Calculated properties

With the study of a defect in HSE06 (with r²SCAN+rVV10's lattice and size correction), we obtain for a Hf atom occupying an Al lattice site in orthorhombic InAl2As3 [Cmc2_1, no. 36] a Hf's donor level below the conduction-band bottom, by HSE06 of 0.42 eV and a defect's deepest level by HSE06, from the nearer band edge of 0.42 eV.
With the study of a defect in HSE06 (with r²SCAN's lattice and size correction), we obtain for a Hf atom occupying a Ga lattice site in tetragonal Sr2GaTaO6 [I4/m, no. 87] a Hf's donor level below the conduction-band bottom, by HSE06 of 0.51 eV and a defect's deepest level by HSE06, from the nearer band edge of 0.51 eV.